Calculated properties

Q: What does optB88-vdW give for Pd5SnGe [P4/mmm]?
A: The density of states within about 0.2 eV of the Fermi level is 0.176 states/eV per atom.

Task: estimate the MACE-MPA-0 (machine-learned potential) result for Al₂C₃Hf₂ [C2/m].
Answer: shear modulus (Hill average) 113.5 GPa, Young's modulus (Hill average) 281.1 GPa, Poisson's ratio (Hill average) 0.238, longitudinal speed of sound in a polycrystal 6.299 km/s, transverse speed of sound in a polycrystal 3.695 km/s and elastic Debye temperature 522.0 K